{"compound": "pre-reaction complex of the gas-phase protolysis RhCl(PF₃)₂ + HN(CH₃)₂ → Rh(N(CH₃)₂)(PF₃)₂ + HCl", "system": "spin singlet", "method": "PBE0-D3(BJ)//ωB97X-D3(BJ)", "remark": "not checked against measurements", "ΔH(298 K) relative to separated reactants [kJ mol⁻¹]": -165.1}
{"compound": "the reactant complex of the gas-phase insertion MoCl5 + GeH2 → Mo(GeH2Cl)Cl4", "system": "doublet", "method": "PW6B95-D3(BJ)//ωB97X-D3(BJ)", "remark": "not checked against measurements", "ΔH(298 K) relative to separated reactants [kJ mol⁻¹]": -127.3}
{"compound": "gas-phase Sn(N(CH₃)₂)4·OH complex preceding the abstraction that gives Sn(CH₃NCH₂)(N(CH₃)₂)3 and H₂O", "system": "spin doublet", "method": "PW6B95-D3(BJ)//ωB97X-D3(BJ)", "remark": "not checked against measurements", "ΔH(298 K) relative to separated reactants [kJ mol⁻¹]": -172.1}
{"compound": "the reactant complex of the gas-phase ligand exchange PtH(CH3)(CO)2 + AlH3 → PtH2(CO)2 + AlH2(CH3)", "system": "singlet", "method": "PBE0-D3(BJ)//ωB97X-D3(BJ)", "remark": "not checked against measurements", "ΔH(298 K) relative to separated reactants [kJ mol⁻¹]": -47.0}